Calculated properties

formula & symmetry & case & theory & result \\
\hline
hexagonal tantalum disilicide & - & (0001) surface, 10.9 Å thin film & LDA & electronic DOS in a window of about ±0.2 eV centered on the Fermi energy 0.716 states/eV per atom \\
C54 titanium disilicide & - & (100) surface, 6.0 Å thin film & PBE & electronic DOS in a window of about ±0.2 eV centered on the Fermi energy 0.720 states/eV per atom \\
Nb$_{2}$WMo$_{2}$ & #12 & (001) surface, 8.2 Å thin film & PBEsol & electronic DOS in a window of about ±0.2 eV centered on the Fermi energy 1.036 states/eV per atom \\
SrGaAl & - & thin film exposing the (11$\bar{2}$0) face, roughly 11 Å in thickness, outermost Al sites occupied by Cd & AM05 & electronic DOS in a window of about ±0.2 eV centered on the Fermi energy 0.708 states/eV per atom \\
CoNiGeSi & #4 & (100) surface, 9.1 Å thin film & WC & electronic DOS in a window of about ±0.2 eV centered on the Fermi energy 0.540 states/eV per atom \\
theta-TaN & P-6m2 & (11-20) surface, 7.3 Å film & PBE & electronic DOS in a window of about ±0.2 eV centered on the Fermi energy 0.519 states/eV per atom \\
monoclinic tungsten diphosphide & - & (100) surface, 14.8 Å thin film & PBEsol & electronic DOS in a window of about ±0.2 eV centered on the Fermi energy 0.418 states/eV per atom \\
CoAu & #123 & - & PBE & electronic DOS in a window of about ±0.2 eV centered on the Fermi energy 1.180 states/eV per atom; ⟨v$_{F}$⟩ 3.007 10⁵ m/s; spin polarization near E$_{F}$ -72.63 %; max. atomic spin moment m$_{s}$ 1.810 μB \\